When the breaking of the Y-O bond in a cluster model of Y2O3, Y(OH)F(H2O)-OY(OH)2(H2O), on reaction with HCl in the aqueous phase (3 further explicit waters, etchant at 1 mol/L, its parts already together, a path on which the metal first binds the new group) is calculated with B3LYP-D4/C-PCM (remark: this method missed its lab check; the metal has fewer neighbors than in many solids, so may react far more easily than its film; the metal may hold too few waters; ωB97M-V's barriers on metals are below measured ones; forms with a further bridge, which can be much lower, were left out), the increase in Gibbs energy at 25 °C across the pair of points setting the barrier in ωB97M-V is 42.7 kJ/mol.
When the wet-etch reaction in which aqueous F⁻ breaks the Ge-H bond of a Ge(SiH3)2(OH)-H cluster modeling SiGe (3 further explicit waters, etchant at 1 mol/L, associative path) is calculated with B3LYP-D4/C-PCM (remark: this method missed its lab check; ωB97M-V's barriers for Ge and SiGe are far above those from measured etch rates), the increase in Gibbs energy at 25 °C across the pair of points setting the barrier in ωB97M-V is 144.7 kJ/mol.